Calculated properties

| formula | space group | system | functional | remark | surface energy [J/m2] |
|---|---|---|---|---|---|
| (001) monoclinic Au$_2$Ba$_3$Ge$_4$ surface | C2/m, No. 12 | 9.0 Å film | optB88-vdW | doubtful: it includes the strain energy of another functional's geometry | 0.76 |
| (100) tetragonal NiPt$_2$Fe surface | I$\bar{4}$m2, No. 119 | 9.3 Å film | EAM (force field) | - | 2.55 |
| (0001) hexagonal molybdenum digermanide surface | P6$_2$22, No. 180 | 6.7 Å film | DFT (LDA) | doubtful: it includes the strain energy of another functional's geometry | 1.86 |
| trigonal cesium hexafluoroplatinate(IV) | P$\bar{3}$m1, No. 164 | (11$\bar{2}$0) surface plane, 12.4 Å film | DFT-r2SCAN | - | 0.34 |